Calculated properties

NiPd (R-3m) was studied in DFT-LDA, where its cell volume per atom equals 12.4 Å3/atom.

NaPSe₂ (C2/m) was studied in DFT (PBE), where its cell volume per atom equals 28.2 Å3/atom.